formula, system, method, remark, result
bare W(110), "reaction HfCl4 → HfCl3* + Cl* at a full inhibitor layer of methanethiol (bound by MeSH → CH3S* + ½ H2; 8.1 per nm²), less one molecule per cell,, 1.48 nm² cell", rev-vdW-DF2//r2SCAN+rVV10, "not checked against measurements; a higher saddle may lie on the way; a lower path may exist; an unconfirmed saddle; other bonds change too; the inhibitors move aside, over an unknown barrier; the reference layer relaxed to a lower form", "transition-state energy relative to the separated reactants -0.46 eV; ΔE_TS = E_TS(with inhibitor) − E_TS(without inhibitor), best site on each surface 2.16 eV"
OH-terminated amorphous SiO2 (4.1 OH nm⁻²), "reaction O-H* + MoO2Cl2 → O-MoO2Cl* + HCl at a full inhibitor layer of butanoic acid (bound by nPrCOOH + OH* → C4H7O2* + H2O; 3.4 per nm²), less one molecule per cell,, 1.45 nm² of surface per supercell", r2SCAN+rVV10, not checked against measurements; one patch of a glass that a learned potential made; the slab has a lower form, "transition-state energy relative to the separated reactants -0.37 eV; activation energy from the adsorbed state 0.40 eV; energy change of reaction from isolated reactants to adsorbed products -0.51 eV; reaction energy including product desorption, relative to the separated reactants -0.24 eV"
"hydroxylated monoclinic ZrO2(-111), with 4.5 bridging OH per nm²", "reaction MoO2Cl2 → MoO2Cl* + Cl*, 1.33 nm² cell", ωB97M-V//r2SCAN+rVV10, r2SCAN+rVV10 missed its lab check on barriers; other bonds change too, transition-state energy relative to the separated reactants -2.10 eV
amorphous Si3N4 with 4.3 NH2 and 4.3 NH per nm², "reaction Ru(tmm)(CO)3 → Ru(tmm)(CO)2* + CO (Ru(tmm)(CO)3 = tricarbonyl(trimethylenemethane)ruthenium) at a full inhibitor layer of HCOOH (bound by HCOOH + NH2* → CHO2* + NH3; 4.3 per nm²), 1.16 nm² cell", HSE06-D3(BJ)//r2SCAN+rVV10, not checked against measurements; an unconfirmed saddle; its edge-sharing tetrahedra may be unusually reactive; one patch of a glass that a learned potential made; the slab has a lower form, "transition-state energy relative to the separated reactants 1.10 eV; activation energy from the adsorbed state 1.75 eV; ΔE_TS = E_TS(with inhibitor) − E_TS(without inhibitor), best site on each surface 0.26 eV"
OH-terminated amorphous Ta2O5 (4.7 OH nm⁻²), "reaction O-H* + MoF6 → O-MoF5* + HF, 1.27 nm² of surface per supercell", ωB97M-V//r2SCAN+rVV10, "r2SCAN+rVV10 missed its lab check on barriers; a lower path may exist; a proton moves first, over the path's highest saddle; one patch of a glass that a learned potential made; other bonds change too; the slab has a lower form", "transition-state energy (relative to the separated reactants, after a proton's move) -1.46 eV"
clean (001) surface of C54-TiSi2, "reaction [C4H9S]* + Ru(tmm)(CO)3 → [C4H9S]Ru(tmm)(CO)2* + CO (Ru(tmm)(CO)3 = tricarbonyl(trimethylenemethane)ruthenium) at a full inhibitor layer of butanethiol (bound by BuSH → C4H9S* + H*; 5.1 per nm²), 1.57 nm² of surface per supercell", r2SCAN+rVV10, "not checked against measurements; a structure isn't fully relaxed; from a constrained structure, not a true saddle; the slab has a lower form", transition-state energy relative to the separated reactants 4.31 eV; activation energy from the adsorbed state 4.73 eV
amorphous HfO2 with 6.7 OH per nm², "reaction O-H* + HfCl4 → O-HfCl3* + HCl at a full inhibitor layer of trimethoxy(phenyl)silane (bound by SiPh(OMe)3 + H* → SiC8H11O2* + CH4O; 2.5 per nm²), less one molecule per cell,, 1.19 nm² cell", ωB97M-V//r2SCAN+rVV10, not checked against measurements; one patch of a glass that a learned potential made; the reference layer relaxed to a lower form, "transition-state energy relative to the separated reactants -0.92 eV; activation energy from the adsorbed state 1.88 eV; ΔE_TS = E_TS(with inhibitor) − E_TS(without inhibitor), best site on each surface 0.68 eV; energy change of reaction from isolated reactants to adsorbed products -1.99 eV; reaction energy including product desorption, relative to the separated reactants -1.59 eV"
OH-terminated amorphous Al2O3 (7.2 OH nm⁻²), "reaction AlMe3 → AlMe2* + Me* (AlMe3 = trimethylaluminium), 1.11 nm² of surface per supercell", r2SCAN+rVV10, this method missed its lab check on barriers; one patch of a glass that a learned potential made; other bonds change too; the slab has a lower form, transition-state energy relative to the separated reactants -1.30 eV
"OH-terminated wz-CoO(0001), 5.7 bridge-bonded OH per nm², a model for cobalt's native oxide", "reaction Ru(tmm)(CO)3 → C7H5O3Ru* + H* (by C-H scission, and then H2O leaves to the gas; Ru(tmm)(CO)3 = tricarbonyl(trimethylenemethane)ruthenium) at a full inhibitor layer of acetic acid (bound by AcOH + OH* → C2H3O2* + H2O; 5.7 per nm²), less one molecule per cell,, 1.40 nm² of surface per supercell", optB88-vdW//r2SCAN+rVV10, "not checked against measurements; from a constrained structure, not a true saddle; the highest top is that of the by-product's leaving; the true top may be higher; this method nearly closes the oxide's gap", "transition-state energy relative to the separated reactants 1.05 eV; activation energy from the adsorbed state 1.92 eV; energy of an earlier top, at which the bonds change (relative to the separated reactants) 0.29 eV"
Cu2O(100) with 5.6 bridging OH per nm² (a model of copper's native oxide), "reaction O-[C4H12NSi]* + MoCl5 → O-MoCl4* + [C4H12NSi]Cl at a full inhibitor layer of bis(dimethylamino)dimethylsilane (bound by SiMe2(NMe2)2 + H* → SiC4H12N* + C2H7N; 1.4 per nm²), less one molecule per cell,, 1.43 nm² cell", r2SCAN+rVV10, not checked against measurements, "transition-state energy relative to the separated reactants -0.35 eV; activation energy from the adsorbed state 2.63 eV; energy change of reaction from isolated reactants to adsorbed products -1.56 eV; reaction energy including product desorption, relative to the separated reactants -1.62 eV"
clean copper (111) surface, "reaction HfCp(NMe2)3 → C11H22HfN3* + H* (by C-H scission; HfCp(NMe2)3 = (cyclopentadienyl)tris(dimethylamido)hafnium) at a full inhibitor layer of butanethiol (bound by BuSH → C4H9S* + ½ H2; 6.1 per nm²), less one molecule per cell,, 1.48 nm² of surface per supercell", optB88-vdW//r2SCAN+rVV10, "not checked against measurements; a surface atom is drawn up, over an unknown barrier; an unconfirmed saddle", "transition-state energy relative to the separated reactants 1.48 eV; activation energy from the adsorbed state 2.48 eV; ΔE_TS = E_TS(with inhibitor) − E_TS(without inhibitor), best site on each surface 2.01 eV"
borophosphosilicate glass with three B and two P to 14 Si (modelled as Si28B6P4O75), "reaction Si-O + NH3 → Si-NH2 + H-O of one molecule with one Si-O bond, at one 1.66 Å bond picked for a low transition state, with the attacked Si bonded to 4 O, and the leaving O to 1 P and 1 Si at an angle of 123° to the bond", r2SCAN on r2SCAN+rVV10 geometries, "barely checked against measurements; the glass is a bond-switching model; other bonds change too; probably about 0.2 eV too low, to judge by coupled cluster on molecules; includes a lasting rearrangement of the glass", transition-state energy relative to the gas-phase molecule and pristine glass 0.44 eV
amorphous Na2Si2O5, "reaction Na-O + H2O → Na-OH + H-O of one molecule with one Na-O bond, at one 2.2 Å bond picked for a low transition state and for a low product, with the attacked Na bonded to 3 O, and the leaving O to 1 Si and 2 Na at angles of 87° and 145° to the bond", r2SCAN on r2SCAN+rVV10 geometries, "barely checked against measurements; a learned potential made the glass; other bonds change too; probably about 0.2 eV too low, to judge by coupled cluster on molecules; the search is unsure in glasses with a metal; the product is barely a minimum", transition-state energy relative to the gas-phase molecule and pristine glass -0.83 eV; ΔE‡ relative to the molecule's lowest minimum beside the bond 0.26 eV
bare Ru(0001), "reaction HfCp(NMe2)3 → C11H22HfN3* + H* (by C-H scission; HfCp(NMe2)3 = (cyclopentadienyl)tris(dimethylamido)hafnium) at a full inhibitor layer of ethanethiol (bound by EtSH → C2H5S* + ½ H2; 6.3 per nm²), 1.57 nm² cell", optB88-vdW//r2SCAN+rVV10, not checked against measurements; an unconfirmed saddle, "transition-state energy relative to the separated reactants 2.07 eV; activation energy from the adsorbed state 2.88 eV; ΔE_TS = E_TS(with inhibitor) − E_TS(without inhibitor), best site on each surface 4.25 eV"
bare TiN(100) surface, "reaction [C4H9S]* + Ru(PhEt)(Et-chd) → [C4H9S]Ru(PhEt)* + Et-chd (Ru(PhEt)(Et-chd) = (1-ethyl-1,4-cyclohexadiene)(ethylbenzene)ruthenium) at a full inhibitor layer of butanethiol (bound by BuSH → C4H9S* + ½ H2; 5.6 per nm²), less one molecule per cell,, 1.78 nm² of surface per supercell", r2SCAN+rVV10, "not checked against measurements; from a constrained structure, not a true saddle; its electronic state is in doubt; the reference layer relaxed to a lower form", transition-state energy relative to the separated reactants 3.60 eV; activation energy from the adsorbed state 4.23 eV
Si28B24N54C8H10 model of amorphous SiBCN with 8 at.% hydrogen, "reaction B-N + H2O → B-OH + H-N of one molecule with one B-N bond, at one reaction site screened for a low transition-state energy, with a 1.46 Å bond, first shell of attacked B: 2 N and 1 C, of leaving N: 1 B and 2 Si at 109° and 114° from that bond", r2SCAN on r2SCAN+rVV10 geometries, "barely checked against measurements; the glass is a bond-switching model; this glass's gap and easiest reactions may be those of defects; probably about 0.2 eV too low, to judge by coupled cluster on molecules; the attacked bond doesn't fully break", transition-state energy relative to the gas-phase molecule and pristine glass 0.31 eV; ΔE‡ relative to the molecule's lowest minimum beside the bond 0.86 eV
hydrogenated amorphous silicon carbonitride (SiCN:H) with 39% H (modelled as Si36N22C28H54), "reaction Si-N + HBr → Si-Br + H-N of one molecule with one Si-N bond, at one 1.77 Å bond picked for a low transition state, with the attacked Si bonded to 1 H, 1 N and 2 C, and the leaving N to 1 H and 2 Si at angles of 114° and 121° to the bond", r2SCAN+rVV10, "barely checked against measurements; the glass is a bond-switching model; probably about 0.2 eV too low, to judge by coupled cluster on molecules; the highest of 2 saddles", transition-state energy relative to the gas-phase molecule and pristine glass -0.12 eV; ΔE‡ relative to the molecule's lowest minimum beside the bond 0.31 eV
H/Si(100)-(2×1) at one H per dimer atom, "reaction [C4H9O3P]H* + Ru(EtCp)2 → [C4H9O3P]Ru(EtCp)* + EtCpH (Ru(EtCp)2 = bis(ethylcyclopentadienyl)ruthenium) at a full inhibitor layer of butylphosphonic acid (bound by BuPO3H2 + H* → PC4H10O3* + H2; 5.1 per nm²), 1.18 nm² of surface per supercell", r2SCAN+rVV10, "not checked against measurements; from a constrained structure, not a true saddle", transition-state energy relative to the separated reactants 6.05 eV; activation energy from the adsorbed state 6.67 eV
clean molybdenum (110) surface, "reaction MoCp2H2 → C10H11Mo* + H* (by C-H scission; MoCp2H2 = bis(cyclopentadienyl)dihydridomolybdenum) at a full inhibitor layer of (dimethylamino)trimethylsilane (bound by SiMe3(NMe2) → SiC5H14N* + ½ H2; 2.0 per nm²), 1.54 nm² of surface per supercell", r2SCAN+rVV10, "not checked against measurements; the inhibitors move aside, over an unknown barrier; the top may be a constrained point on the way into the layer", "transition-state energy relative to the separated reactants -0.10 eV; ΔE_TS = E_TS(with inhibitor) − E_TS(without inhibitor), best site on each surface 3.00 eV"
Si42C10O64 model of amorphous silicon oxycarbide containing 9 at.% carbon and no hydrogen, "reaction Si-O + HCl → Si-Cl + H-O of one molecule with one Si-O bond, arithmetic mean across 3 typical bonds", PBE0-D3(BJ) on r2SCAN+rVV10 geometries, "barely checked against measurements; the glass is a bond-switching model; probably about 0.2 eV too low, to judge by coupled cluster on molecules; at some sites the attacked bond doesn't fully break", transition-state energy relative to the gas-phase molecule and pristine glass 1.62 eV; ΔE‡ relative to the molecule's lowest minimum beside the bond 1.63 eV